Simulation summary

According to r2SCAN+SOC, RbCdTlCl6 (P312) has a computed E_g^dir of 2.887 eV. According to BEEF-vdW, Zn4InGaO7 (P6_3/mmc) (+2.4% biaxial strain in the (0001) plane) has a computed E_g^dir of 1.025 eV. At the sX-LDA level, LiHgBr3 (C2/m) (+1% biaxial strain in the (001) plane) shows a computed E_g^dir of 2.717 eV. At the GW (G₀W₀@r2SCAN) level, Sr2NBr (R3m) shows a computed E_g^dir of 3.086 eV. According to B1WC, Be3Zn3S5Se (P3m1) (-2% biaxial strain in the (0001) plane) has a computed E_g^dir of 3.086 eV. According to evGW0@r2SCAN, Cu2InGaS4 (I-4) (on the lattice of Cu2InGaSe4) has a computed E_g^dir of 2.704 eV. At the r2SCAN+rVV10 level, ZrHfS3Se (P3m1) shows a computed E_g^dir of 1.366 eV. According to HSE06, SrMg2Bi2 (I4/mmm) (-2% biaxial strain in the (001) plane) has a computed E_g^dir of 0.741 eV, an E_strain of 6.505 meV per atom and an average in-plane stress (σ_xx + σ_yy)/2 (tensile > 0) of -1.746 GPa. According to HSE06, SrV2O6 (C2/m) has a computed E_g^dir of 4.664 eV, a Voigt–Reuss–Hill shear modulus of 22.48 GPa, an isotropic Young's modulus in the Voigt–Reuss–Hill (VRH) scheme of 57.27 GPa, an isotropic Poisson ratio (VRH) of 0.274, a longitudinal wave speed c_L in a polycrystal of 4.753 km s⁻¹ and a S-wave velocity of the polycrystalline material of 2.653 km s⁻¹. According to HSE06+D3, CAsO3 (R-3m) has a computed E_g^dir of 2.334 eV. According to HSE12, SO2 (Ama2) has a computed E_g^dir of 6.902 eV. At the PBEsol level, TiSi5C6 (P3m1) shows a computed E_g^dir of 1.230 eV.